{"compound": "K2HgSiTe4", "space_group": "I-42m", "method": "PBEsol", "enthalpy of formation [eV/atom]": -0.51}
{"compound": "Cd3AsCl3", "space_group": "Pm, #6", "method": "LDA", "direction-averaged hole mass mh (harmonic mean) [m0]": 0.215}
{"compound": "HfCuSiAs", "space_group": "P4/nmm", "system": "+1.5% shear strain between [001] and [100]", "method": "r²SCAN", "average DOS within approximately ±0.2 eV of the Fermi level [states/eV per atom]": 0.158, "E_strained − E_unstrained [meV per atom]": 0.825, "τ [GPa]": 1.131}
{"compound": "BeCdHgSe3", "space_group": "Cm, #8", "method": "HSE06", "enthalpy of formation [eV/atom]": -0.62}
{"compound": "Ta2PdSb3", "space_group": "P-4m2", "method": "r2SCAN-L", "enthalpy of formation [eV/atom]": -0.09}
{"compound": "C8H8N18O8", "space_group": "P-1, #2", "system": "+2% biaxial strain in the (001) plane, other dimensions held", "method": "HSE06+D3", "mean distance to the closest neighbouring atom [angstrom]": 1.191, "shortest O nearest-neighbour distance [angstrom]": 1.217, "distance from O to its farthest first-shell neighbor [angstrom]": 1.226}
{"compound": "C10H6Tl2F4N4", "space_group": "C2/m, #12", "system": "at 4 GPa", "method": "PBEsol+D3(BJ)", "electron band mass [m0]": 1.35}
{"compound": "MgZnCo4S8", "space_group": "F-43m, #216", "method": "PBEsol+DMFT", "calculated VBM–CBM gap [eV]": 0.72}
{"compound": "Ta5W4Mo", "space_group": "P4/mmm, #123", "system": "+3% uniaxial strain along [110], other dimensions held", "method": "EAM (force field)", "E_strained − E_unstrained [meV per atom]": 16.93, "uniaxial stress (+ tensile, − compressive) [GPa]": 10.49}
{"compound": "MnBSi", "space_group": "P2_1/m, #11", "method": "HISS", "remark": "doubtful", "calculated VBM–CBM gap [eV]": 0.59}
{"compound": "Ba2ZrGeO6", "space_group": "P4/mmm, #123", "system": "P4/mmm order with 33% unlike pairs", "method": "MACE-MPA-0 (machine-learned potential)", "ΔE vs. Fm-3m order [meV per atom]": 50.71}
{"compound": "La2GaTe", "space_group": "R-3m, #166", "method": "WC", "average DOS within approximately ±0.2 eV of the Fermi level [states/eV per atom]": 0.720, "mean carrier speed at the Fermi energy [10⁵ m/s]": 3.174}
{"compound": "Ta5B6", "space_group": "Cmmm, #65", "method": "BLYP", "remark": "doubtful: it includes the strain energy of another functional's geometry", "enthalpy of formation [eV/atom]": -0.60}
{"compound": "CdZn5", "space_group": "P-62m, #189", "method": "PET-OMat-S (machine-learned potential)", "c44 [GPa]": 12.85, "ν_VRH": 0.410, "longitudinal wave speed cL in a polycrystal [km/s]": 3.152, "transverse wave speed cT in a polycrystalline solid [km/s]": 1.228, "elastic Debye temperature θD [K]": 163.2}
{"compound": "AuNiAl2", "space_group": "P3m1, #156", "method": "PBEsol", "average volume per atom [Å³/atom]": 14.7}
{"compound": "Pb2SeS", "space_group": "P-4m2, #115", "system": "on the lattice of Hg2SeS", "method": "SCAN+rVV10", "average DOS within approximately ±0.2 eV of the Fermi level [states/eV per atom]": 0.236, "mean carrier speed at the Fermi energy [10⁵ m/s]": 4.657}
{"compound": "Ag2SnP2", "space_group": "P-3m1, #164", "method": "LAK", "calculated VBM–CBM gap [eV]": 0.00}
{"compound": "Ti2N2O", "space_group": "P-3m1", "method": "r2SCAN+D3(BJ)", "average volume per atom [Å³/atom]": 9.8}
{"compound": "In3Ga2Sb5", "space_group": "I-4m2", "system": "+3% shear strain between [110] and [001]", "method": "HSE06", "calculated VBM–CBM gap [eV]": 0.21}
{"compound": "Y3ScAl4O12", "space_group": "Pm, #6", "method": "PBEsol", "calculated VBM–CBM gap [eV]": 4.69}
{"compound": "Cu2MoSe4", "space_group": "I-42m, #121", "method": "r2SCAN+rVV10", "cell length a [angstrom]": 5.512, "cell length c [angstrom]": 10.73, "density [g/cc]": 5.488, "mean distance to the closest neighbouring atom [angstrom]": 2.376, "shortest Mo nearest-neighbour distance [angstrom]": 2.365, "distance from Mo to its farthest first-shell neighbor [angstrom]": 2.365}
{"compound": "In2GaAlN4", "space_group": "Amm2, #38", "system": "+1% uniaxial strain along [100]", "method": "r²SCAN", "average volume per atom [Å³/atom]": 13.2}
{"compound": "SrSn2Se3", "space_group": "Immm", "method": "r²SCAN", "enthalpy of formation [eV/atom]": -1.04}
{"compound": "Al2PAs", "space_group": "Pmn21", "method": "OFR2", "remark": "doubtful: it includes the strain energy of another functional's geometry", "enthalpy of formation [eV/atom]": -0.59}
{"compound": "oxygen (O)", "space_group": "P4_2/mnm, #136", "system": "at 4 GPa", "method": "r2SCAN+D3(BJ)", "calculated VBM–CBM gap [eV]": 0.98}
{"compound": "Cs2MoI6", "space_group": "P-3m1, #164", "method": "PBEsol", "average DOS within approximately ±0.2 eV of the Fermi level [states/eV per atom]": 0.515, "spin polarisation near the Fermi level [%]": 99.98, "Hill-averaged shear modulus GH [GPa]": 4.87, "Young's modulus (Voigt–Reuss–Hill average) [GPa]": 12.86, "c11 [GPa]": 25.14, "c12 [GPa]": 10.52}
{"compound": "In3Al2N4As", "space_group": "Imm2", "system": "-0.8% biaxial strain in the (001) plane", "method": "PBEsol", "average DOS within approximately ±0.2 eV of the Fermi level [states/eV per atom]": 0.086, "E_strained − E_unstrained [meV per atom]": 0.891, "mean biaxial stress (tension positive) [GPa]": -1.087}
{"compound": "TaTiPtSe6", "space_group": "Cm, #8", "system": "at 0.5 GPa", "method": "vdW-DF-C09", "average DOS within approximately ±0.2 eV of the Fermi level [states/eV per atom]": 0.538}
{"compound": "Nb3Rh", "space_group": "Cmcm, #63", "method": "PET-OMat-S (machine-learned potential)", "Hill-averaged shear modulus GH [GPa]": 50.25, "Young's modulus (Voigt–Reuss–Hill average) [GPa]": 138.5, "ν_VRH": 0.378, "longitudinal wave speed cL in a polycrystal [km/s]": 5.269, "transverse wave speed cT in a polycrystalline solid [km/s]": 2.334, "elastic Debye temperature θD [K]": 304.0}
{"compound": "MgZrCu", "space_group": "P4/nmm", "method": "PET-OMat-S (machine-learned potential)", "Hill-averaged shear modulus GH [GPa]": 38.17, "Young's modulus (Voigt–Reuss–Hill average) [GPa]": 95.94, "c11 [GPa]": 116.3, "c12 [GPa]": 38.96, "c13 [GPa]": 46.46, "c33 [GPa]": 95.94}
{"compound": "InPO", "space_group": "C2/m, #12", "method": "HSE06+D3(BJ)", "calculated VBM–CBM gap [eV]": 1.16}
{"compound": "MgRuCuZn", "space_group": "Pmmm, #47", "method": "optPBE-vdW", "calculated VBM–CBM gap [eV]": 0.00}